DFT-PBE gives Zr2CN (Pmmm, No. 47) a mean density of states in a window of roughly ±0.4 eV centred on E_F of 0.264 states/eV per atom and an energy relative to the ordered C2/m structure of -0.085 meV atom⁻¹.

DFT-r2SCAN gives RuNiCuAl (P4mm, No. 99) (+2% uniaxial strain parallel to [001]) a mean density of states in a window of roughly ±0.2 eV centred on E_F of 0.930 states/eV per atom and a mean carrier speed at the Fermi energy of 2.748 10⁵ m/s.

DFT-PBEsol gives HfNi2Si2 (I4/mmm, No. 139) ((001) biaxial strain, ε = -1%) a mean density of states in a window of roughly ±0.2 eV centred on E_F of 0.546 states/eV per atom, a strain energy per atom of 1.924 meV atom⁻¹ and an average in-plane stress (tensile positive) of -2.380 GPa.

PET-MAD-S 1.6+D3(BJ) (machine-learned potential) gives InAlO3 (R3c, No. 161) (+4.5% (11-20) biaxial strain, out-of-plane dimension fixed) a strain energy per atom of 49.78 meV atom⁻¹ and an average in-plane stress (tensile positive) of 15.79 GPa.

DFT-PBE gives Cd6S3SeTe2 (P3m1, No. 156) ((0001) biaxial strain, ε = +1.5%) a strain component in the direction normal to (0001) of -1.282 %.

DFT-PBE gives Mg4As2O9 (P-3c1) (-3.6% biaxial strain in the (0001) plane, other dimensions held) a computed band gap of 3.7 eV.

DFT (LDA) predicts that Zr4GaAlC2 (P-6m2) (remark: doubtful: it includes the strain energy of another functional's geometry) has a formation energy of -0.7 eV atom⁻¹.

DFT-PBE predicts that GeSi2O6 (C2, No. 5) (ε = +2.4% along [100], all other strain components zero) has a computed direct gap E_g,dir of 4.667 eV.

DFT-PBEsol gives ScGaN2 (Pmc2_1, No. 26) a crystal density of 4.673 g/cm³, a mean nearest-neighbour distance of 1.978 Å, a lattice constant a of 3.351 Å, a b lattice parameter of 5.921 Å, a length of lattice vector c of 5.111 Å and a ⟨d_NN⟩ (Sc site, 4-fold coordination) of 2.087 Å.

DFT-PBE gives TaNbP2 (Imm2, No. 44) ((010) biaxial strain, ε = -1.2%) a cell volume per atom of 16 A^3/atom.

WC predicts that TaNbW2 (Pm) (remark: doubtful: it includes the strain energy of another functional's geometry) has an energy relative to the ordered P2/m structure of -1.681 meV atom⁻¹.

DFT-r2SCAN predicts that Mg2MnMoO6 (P21/c) has a magnetic moment per atom of 0.5 μB per atom.

DFT (LDA) gives AlB3N4 (Pmm2, No. 25) a computed band gap of 2.3 eV.

DFT-PBEsol predicts that ScTaO4 (scandium tantalate) (Cmc2_1, No. 36) ((001) biaxial strain, ε = +3%) has a computed band gap of 3.0 eV.

Experimentally, unstrained InGaO3 (β-Ga2O3 type, C2/m) has a band gap of 3.3 eV (approximate). HSE06@PBE predicts that InGaO3 (R32, No. 155) (-2.25% (10-10) biaxial strain, out-of-plane dimension fixed) has a computed band gap of 3.2 eV.

PBE+D3(BJ) predicts that VPtS2Se2 (P2/m) has a crystal density of 6.934 g/cm³, a mean nearest-neighbour distance of 2.418 Å, a lattice constant a of 5.278 Å, a b lattice parameter of 3.480 Å, a length of lattice vector c of 6.103 Å and a β (conventional cell) of 90.58 degrees.